DFT results

Compound & Space group & Case & Theory & Result \\
\hline
Ir3Ge7 & Im-3m & Ge 3d core level, reference: germanium, in space group 227 & r²SCAN & core-electron binding energy (CEBE) measured from the Fermi level 29.47 eV; BE shift 0.11 eV; initial-state shift 0.38 eV; final-state contribution to the CLS -0.27 eV \\
Mn2As & P4/nmm, tetragonal & As 3d, reference: arsenic, in space group 166 & r²SCAN & core-electron binding energy (CEBE) measured from the Fermi level 40.96 eV; BE shift -0.74 eV; initial-state shift -0.69 eV; final-state contribution to the CLS -0.05 eV \\
tetragonal WSi2 & - & W 4f, reference: tungsten, in space group 229 & r²SCAN & core-electron binding energy (CEBE) measured from the Fermi level 31.37 eV; BE shift -0.03 eV; initial-state shift -0.34 eV; final-state contribution to the CLS 0.31 eV \\
Ti3AlN4 & Pm-3m, cubic & Al 2p3/2 & HSE06 & core-electron binding energy (CEBE) measured from the Fermi level 75.67 eV \\
A15 V3Si & Pm-3n, cubic & V 2p, reference: vanadium, in space group 229 & r²SCAN & core-electron binding energy (CEBE) measured from the Fermi level 512.10 eV; BE shift 0.00 eV; initial-state shift -0.07 eV; final-state contribution to the CLS 0.07 eV \\
Ir3Si & I4/mcm & Si 2p core level, reference: silicon, in space group 227 & r²SCAN & core-electron binding energy (CEBE) measured from the Fermi level 99.81 eV; BE shift 1.02 eV; initial-state shift 1.07 eV; final-state contribution to the CLS -0.05 eV \\
Mo3S4 & R-3 & S 2p core level, reference: 2H-TaS2, in space group 194 & r²SCAN & core-electron binding energy (CEBE) measured from the Fermi level 161.44 eV; BE shift 0.63 eV; initial-state shift 0.76 eV; final-state contribution to the CLS -0.13 eV \\
1T-ZrTe2 & P-3m1, trigonal & Te 3d5/2 & HSE06 & core-electron binding energy (CEBE) measured from the Fermi level 569.26 eV \\
Sb4Te3 & R-3m, rhombohedral & Te 3d, reference: NiTe2, in space group 164 & r²SCAN & core-electron binding energy (CEBE) measured from the Fermi level 572.85 eV; BE shift 0.23 eV; initial-state shift 0.01 eV; final-state contribution to the CLS 0.22 eV \\
LaIr2As2 & P4/nmm & As 3d core level, reference: arsenic, in space group 166 & r²SCAN & core-electron binding energy (CEBE) measured from the Fermi level 41.30 eV; BE shift -0.40 eV; initial-state shift -0.24 eV; final-state contribution to the CLS -0.16 eV \\
Cu2Sc6O & P2_1/c, monoclinic & Cu 2p3/2 & HSE06 & core-electron binding energy (CEBE) measured from the Fermi level 931.08 eV \\
Fe2P-type Pt2Ge & - & Ge 3d, reference: germanium, in space group 227 & r²SCAN & core-electron binding energy (CEBE) measured from the Fermi level 29.39 eV; BE shift 0.03 eV; initial-state shift 0.35 eV; final-state contribution to the CLS -0.32 eV \\
Ta2B & I4/mcm, tetragonal & B 1s & HSE06 & core-electron binding energy (CEBE) measured from the Fermi level 187.39 eV \\
Sc6SbS4 & Cmcm, orthorhombic & S 2p, reference: 2H-TaS2, in space group 194 & r²SCAN & core-electron binding energy (CEBE) measured from the Fermi level 163.10 eV; BE shift 2.29 eV; initial-state shift 1.99 eV; final-state contribution to the CLS 0.30 eV \\
C49 HfSi2 & Cmcm, orthorhombic & Hf 4f, reference: hafnium, in space group 194 & r²SCAN & core-electron binding energy (CEBE) measured from the Fermi level 14.47 eV; BE shift 0.27 eV; initial-state shift 0.08 eV; final-state contribution to the CLS 0.19 eV \\
PtPdSrSi2 & I-4m2, tetragonal & Pt 4f, reference: platinum, in space group 225 & r²SCAN & core-electron binding energy (CEBE) measured from the Fermi level 72.07 eV; BE shift 1.00 eV; initial-state shift 0.45 eV; final-state contribution to the CLS 0.55 eV \\